First-principles data

When an O atom (bonded to 2 Ga and 1 Zn at 1.84 to 1.98 Å) in low-density a-InGaZnO₄ (ρ = 5.24 g/cm³) (non-defective cell, melt-quench realization 2) is calculated with r²SCAN with semicore states (remark: such values missed their lab check; a learned potential made the glass), the ¹⁷O C_Q is 5.73 MHz.